Formula	Symmetry	Method	Result
magnesium nickel arsenide (MgNi4As2)	#136	SevenNet-l3i5 (machine-learned potential)	Hill-averaged shear modulus GH 28.77 GPa; Young's modulus (Voigt–Reuss–Hill average) 80.38 GPa; stiffness matrix element C11 139.8 GPa; stiffness matrix element C12 114.8 GPa; stiffness matrix element C13 121.0 GPa; stiffness matrix element C33 205.6 GPa
Ti2CoPd intermetallic	#65	EAM (force field)	Hill-averaged shear modulus GH 36.65 GPa; Young's modulus (Voigt–Reuss–Hill average) 100.9 GPa; stiffness matrix element C11 177.3 GPa; stiffness matrix element C12 91.58 GPa; stiffness matrix element C13 134.7 GPa; stiffness matrix element C33 156.5 GPa
Ba3Sc2Bi4	C2/m	PBEsol	Hill-averaged shear modulus GH 13.24 GPa; Young's modulus (Voigt–Reuss–Hill average) 33.97 GPa; Poisson's ratio (Hill) 0.282; longitudinal wave velocity of the polycrystalline aggregate 2.572 km/s; transverse elastic wave velocity in the polycrystal 1.416 km/s
ZnMoO4	C2/m	PET-OMat-S (machine-learned potential)	Hill-averaged shear modulus GH 26.33 GPa; Young's modulus (Voigt–Reuss–Hill average) 71.94 GPa; Poisson's ratio (Hill) 0.366
MoMn2Ga	Fm-3m	MACE-MPA-0 (machine-learned potential)	Hill-averaged shear modulus GH 102.8 GPa; Young's modulus (Voigt–Reuss–Hill average) 266.9 GPa; stiffness matrix element C11 305.6 GPa; stiffness matrix element C12 177.3 GPa; stiffness matrix element C44 141.1 GPa; Poisson's ratio (Hill) 0.298
AlSc3Se4Te2	#5	MACE-MPA-0 (machine-learned potential)	Hill-averaged shear modulus GH 24.79 GPa; Young's modulus (Voigt–Reuss–Hill average) 60.33 GPa; highest zone-center phonon frequency of the computed cell 273.1 cm^-1; mixing energy relative to Sc2Se2Te and Al2Se2Te in the Immm structure 15.26 meV atom⁻¹; Poisson's ratio (Hill) 0.217; longitudinal wave velocity of the polycrystalline aggregate 3.885 km/s
Ir4Pt4Cu3Ni3 intermetallic	#1	PET-OMat-S (machine-learned potential)	Hill-averaged shear modulus GH 92.27 GPa; Young's modulus (Voigt–Reuss–Hill average) 243.3 GPa; highest zone-center phonon frequency of the computed cell 242.8 cm^-1; mixing energy relative to Ir2Pt2Cu3 and Ir2Pt2Ni3 in the C2/m structure 5.159 meV atom⁻¹; Poisson's ratio (Hill) 0.319; longitudinal wave velocity of the polycrystalline aggregate 4.555 km/s
zirconium zinc nitride (Zr2ZnN)	#63	MACE-MPA-0 (machine-learned potential)	Hill-averaged shear modulus GH 75.14 GPa; Young's modulus (Voigt–Reuss–Hill average) 190.8 GPa; highest zone-center phonon frequency of the computed cell 437.8 cm^-1; Poisson's ratio (Hill) 0.270; longitudinal wave velocity of the polycrystalline aggregate 5.868 km/s; transverse elastic wave velocity in the polycrystal 3.296 km/s